Simulation summary

Fe(Si) in alpha-quartz SiO₂ (P3₂21, No. 154) (charge +1, spin 3/2, about C2 symmetry, nucleus: O with 1 Fe at 1.69 Å and 1 Si at 1.69 Å, 1.69 Å from the atom with the most spin, mean of 2 alike) was studied in r2SCAN on HSE06 geometries (remark: in a test radical the isotropic part was over 25% off the all-electron value), where its isotropic ¹⁷O HFCC equals -13.5 MHz and its b(¹⁷O) in A∥ = a + 2b equals 7.17 MHz.